At the HSE level, BAl4AsSb4 (Imm2, orthorhombic) shows a theoretical Eg of 0.49 eV.